Simulation summary

BaCoC2O6 (R-3m), spins ferromagnetic
functional: PBEsol+SOC
maximum local spin moment: 2.580 Bohr magnetons
largest absolute orbital contribution to an atom's magnetic moment: 0.406 Bohr magnetons